Crystal & System & Functional & Remark & NQCC C_Q for Ga-71 [MHz] & Asymmetry parameter η of the electric field gradient tensor \\
\hline
amorphous InGaZnO$_{4}$ cooled from the melt at 3 K/ps & Ga atom (bonded to 4 O; 3.78 Å from the defect) at an O vacancy holding two H (charge 0; as two H on metals; the missing O was bonded to 2 In and 1 Ga; nearest metals Ga at 1.9 Å, In at 2.0 Å, In at 2.5 Å, Zn at 3.1 Å and Ga at 3.4 Å) & r2SCAN meta-GGA & such values missed their lab check; a learned potential made the glass & -12.6 & 0.87 \\